Compound	Case	Method	Remark	Result
SiF2I adsorbed on the Si-terminated CoSi2(111) surface	-	RPBE//rev-vdW-DF2	the same calculation in rev-vdW-DF2 missed its lab check	energy of formation from HF(g), SiH4(g), HI(g) and H2(g) -3.19 eV
COH adsorbed on Ru(0001) precovered with 9.8 O per nm²	1.02 nm² cell	RPBE//rev-vdW-DF2	the same calculation in rev-vdW-DF2 missed its lab check on clean surfaces	E_form (ref. CH4(g), H2O(g), H2(g)) 2.03 eV; change in adsorption energy relative to the clean surface (positive = weaker binding) 0.55 eV
CCCCC adsorption on Si-terminated MnP-type RhSi(011), axes ordered b < a < c	-	rev-vdW-DF2	this method missed its lab check	reaction energy of formation from gaseous CH4 and gaseous H2 10.21 eV
CH3C(O)CHC(CH2)O adsorbate on Cu(111)	-	r2SCAN+rVV10//rev-vdW-DF2	the same calculation in rev-vdW-DF2 missed its lab check	E_form (ref. CH4(g), H2O(g), H2(g)) 5.83 eV
oxygen vacancy near the a-HfO2/a-InGa3Zn2O8 interface	5.5 Å into the amorphous HfO2 from interface 2, at a site bonded to 4 Hf, Fermi level at the VBM of amorphous InGa3Zn2O8, against O2 molecules	HSE06 hybrid DFT	one site in one model; a nearby site is lower; a lower state of another sort isn't counted; a lower structure may be missing; not checked against measurements	ΔEf, charge state +2 -0.65 eV
interstitial Cl in amorphous In-Zn oxide (In:Zn = 1:2)	at a site where it rests at charge -1 as a chloride ion, with Cl bonded to Zn at 2.26 Å, Zn at 2.58 Å, Fermi level at the conduction band minimum, against ½Cl2	HSE06 (relaxed in HSE06)	a learned potential made the glass; not checked against measurements; one site in one model; includes a lasting rearrangement of the glass	ΔEf (charge -1) -0.71 eV
AlCp adsorbed on Al/Co-terminated CoAl(110)	-	rev-vdW-DF2	this method missed its lab check	formation energy (against AlCp(g)) -3.00 eV; ΔEf (vs. Al(s), CH4(g), H2(g)) 3.72 eV
substitutional fluorine impurity (F_O) in amorphous In-Ga-Zn-O of composition In:Ga:Zn = 3:1:2	at an O site originally bonded to In at 2.07 Å, In at 2.13 Å, In at 2.15 Å, Fermi level at the conduction band minimum, against ½F2 and ½O2	r2SCAN meta-GGA	a learned potential made the glass; not checked against measurements; one site in one model	ΔEf (charge +1) -1.89 eV
+2 charge state of the peroxide created when holes self-trap in an amorphous InGaZnO4 model cooled at 270 K/ps	on atoms within a few Å of an O site at the top of the valence band, originally bonded to Zn at 1.95 Å, In at 2.10 Å, Ga at 2.12 Å, Ga at 2.13 Å, Fermi level at the conduction band minimum, against the perfect film	HSE06 (relaxed in HSE06)	a learned potential made the glass; not checked against measurements, and a related check on crystals missed; one site in one model; includes a lasting rearrangement of the glass; the glass itself moved as HSE06 relaxed it	ΔEf (charge +2) 3.38 eV
CHCCHCHCC adspecies on the Si-terminated (011) surface of PtSi (cell axes b < a < c)	-	r2SCAN+rVV10//rev-vdW-DF2	the same calculation in rev-vdW-DF2 missed its lab check	reaction energy of formation from gaseous CH4 and gaseous H2 9.20 eV
SiCl2I adsorbed on the Si-terminated TaSi2(10-12) surface	-	optB88-vdW//rev-vdW-DF2	the same calculation in rev-vdW-DF2 missed its lab check	energy of formation from HCl(g), SiH4(g), HI(g) and H2(g) -3.53 eV
N on O's site in amorphous In-Zn oxide (In:Zn = 2:1)	at an O site originally bonded to Zn at 1.94 Å, Zn at 2.03 Å, In at 2.19 Å, In at 2.20 Å, Fermi level at the conduction band minimum, against ½N2 and ½O2	r2SCAN meta-GGA	a learned potential made the glass; not checked against measurements, and a related check on crystals missed; one site in one model; in a larger cell the conduction band may take its electrons	ΔEf (charge -1) 4.44 eV
SiClI adsorbed on Si-terminated ZrSi2(021) (axes c < a < b)	-	RPBE//rev-vdW-DF2	the same calculation in rev-vdW-DF2 missed its lab check	energy of formation from HCl(g), SiH4(g), HI(g) and H2(g) -1.73 eV
Ti(N(CH3)2)2Cl adsorbed on Si-terminated C49-TiSi2(021) (axes a < c < b)	-	optB88-vdW//rev-vdW-DF2	the same calculation in rev-vdW-DF2 missed its lab check	ΔEf (vs. Ti(s), CH4(g), NH3(g), HCl(g), H2(g)) -0.77 eV
oxygen interstitial defect in amorphous In-Ga-Zn oxide of metal composition In:Ga:Zn = 1:4:1	mean over sites, Fermi level at the conduction band minimum, against ½O2	HSE06 (relaxed in HSE06)	a learned potential made the glass; not checked against measurements, and a related check on crystals missed	ΔEf (charge 0) 0.90 eV; ΔEf (charge -1) -0.02 eV; ΔEf (charge -2) -1.75 eV
adsorbed CHCHCHCCH on silicon-terminated MoSi2(10-11) (hexagonal polymorph)	-	r2SCAN+rVV10//rev-vdW-DF2	the same calculation in rev-vdW-DF2 missed its lab check	reaction energy of formation from gaseous CH4 and gaseous H2 5.62 eV
oxygen vacancy near the a-HfO2/a-InGaZnO4 interface	1.8 Å into the amorphous HfO2 from interface 1, at a site bonded to 3 Hf, Fermi level at the VBM of amorphous InGaZnO4, against O2 molecules	HSE06 hybrid DFT	one site in one model; a charge may be bound only by the small cell; not checked against measurements	ΔEf, charge state 0 6.02 eV
oxygen interstitial defect in amorphous In-Ga-Zn oxide of metal composition In:Ga:Zn = 1:3:6	at a site where it rests at charge 0 as a peroxide ion, with O bonded to Ga at 1.92 Å, Zn at 2.23 Å, and O bonded to Ga at 1.92 Å, Ga at 1.94 Å, Fermi level at the conduction band minimum, against ½O2	HSE06 hybrid DFT	a learned potential made the glass; not checked against measurements, and a related check on crystals missed; a single hole may be bound too weakly; one site in one model; a lower form of another sort isn't counted	ΔEf (charge -1) 0.43 eV
Ni(CH3C(O)CHC(CH2)O)(acac) adsorbed on Ni/Si-terminated NiSi(111)	acac: acetylacetonate	r2SCAN+rVV10//rev-vdW-DF2	the same calculation in rev-vdW-DF2 missed its lab check; close to its periodic image, so may depend on the cell's size	formation energy ΔEf with respect to solid nickel and gaseous CH4, H2O and H2 8.26 eV
CH3CH(CH3)O adsorbate on Ni(111)	-	RPBE//rev-vdW-DF2	the same calculation in rev-vdW-DF2 missed its lab check	E_form (ref. CH4(g), H2O(g), H2(g)) 2.74 eV
Mo(CH3NCH2)(N(CH3)2)3 adsorbed on Mo(110) precovered with 24.0 B per nm²	1.75 nm² cell	r2SCAN+rVV10//rev-vdW-DF2	the same calculation in rev-vdW-DF2 missed its lab check on clean surfaces; the search may have missed a lower arrangement of the layer	formation energy ΔEf with respect to solid molybdenum and gaseous CH4, NH3 and H2 5.59 eV; change in adsorption energy relative to the clean surface (positive = weaker binding) 0.24 eV
Al(CH3)2BrCl adsorbed on the Al-terminated Al3Ti(110) surface	-	RPBE//rev-vdW-DF2	the same calculation in rev-vdW-DF2 missed its lab check	ΔEf (vs. Al(s), HBr(g), CH4(g), HCl(g), H2(g)) -1.43 eV
CH2CH on Al/Ir-terminated IrAl(110)	-	optB88-vdW//rev-vdW-DF2	the same calculation in rev-vdW-DF2 missed its lab check	reaction energy of formation from gaseous CH4 and gaseous H2 1.79 eV
CH3NH adsorbate on the silicon-terminated (112) face of tetragonal-phase WSi2	-	rev-vdW-DF2	this method missed its lab check	E_form (ref. CH4(g), NH3(g), H2(g)) -0.21 eV
NH2 adsorbate on Rh(211)	-	r2SCAN+rVV10//rev-vdW-DF2	the same calculation in rev-vdW-DF2 missed its lab check; the slab's lower magnetic state isn't used	reaction energy of formation from gaseous NH3 and gaseous H2 -1.08 eV
N-doped amorphous In-Ga-O (one N_O, In:Ga = 3:1)	at an O site originally bonded to Ga at 1.97 Å, In at 2.12 Å, In at 2.19 Å, In at 2.32 Å, Fermi level at the conduction band minimum, against ½N2 and ½O2	HISS	a learned potential made the glass; not checked against measurements, and a related check on crystals missed; a single hole may be bound too weakly; one site in one model	ΔEf (charge 0) 5.05 eV
CH3C(O)CHC(CH2)O(ads) on Al-terminated CuAl2(001), θ phase	-	RPBE//rev-vdW-DF2	the same calculation in rev-vdW-DF2 missed its lab check	E_form (ref. CH4(g), H2O(g), H2(g)) 4.76 eV
Nb(cyclo[CCHCHCHCH]) adsorbed on Si-terminated NbSi2(10-12)	-	RPBE//rev-vdW-DF2	the same calculation in rev-vdW-DF2 missed its lab check	ΔEf (vs. Nb(s), CH4(g), H2(g)) 5.05 eV
single Ni vacancy in amorphous Ni55W45	mean over sites	RPBE on r2SCAN geometries	not checked against measurements; a learned potential made the glass; sites were chosen for an easy hop of the host's atom	Ni vacancy formation energy, bulk nickel reference 1.34 eV
CH3C(C)CH adsorbed on the Si-terminated Mo3Si(110) surface	-	r2SCAN+rVV10//rev-vdW-DF2	the same calculation in rev-vdW-DF2 missed its lab check	reaction energy of formation from gaseous CH4 and gaseous H2 4.10 eV
CF3 adsorbate on W(110)	-	optB88-vdW//rev-vdW-DF2	the same calculation in rev-vdW-DF2 missed its lab check; some starts fell apart, so it may be short-lived	E_form (ref. HF(g), CH4(g), H2(g)) 1.75 eV
extra H atom at an interstitial site near the amorphous SiO2/amorphous InGaZnO4 interface	1.5 Å into the amorphous SiO2 from interface 1, bonded to 1 O at charge +1, bonded to 1 In + 1 Zn at charge -1, Fermi level at the VBM of amorphous InGaZnO4, against H2 molecules	r2SCAN meta-GGA	one site in one model; not checked against measurements	ΔEf, charge state +1 -3.07 eV